Calculated properties

Formula & Space group & System & Theory & Remark & Result \\
\hline
orthorhombic Ni$_{2}$Co$_{3}$Ga & #65 & - & r2SCAN & doubtful: it includes the strain energy of another functional's geometry & formation energy per atom -0.1 eV/atom \\
trigonal GaB$_{2}$P$_{2}$Sb & #156 & - & PET-OMAD-S (machine-learned potential) & - & bulk modulus K 106 GPa \\
cubic MoIr & #221 & - & RPA@r2SCAN & - & total-energy difference E − E_Pmma 678.0 meV atom⁻¹ \\
trigonal CdZn$_{2}$SeTe$_{2}$ & #156 & uniaxial strain ε = +0.75% along [11-20] & HSE06 & - & mean transverse strain ε$_{trans}$ -0.202 % \\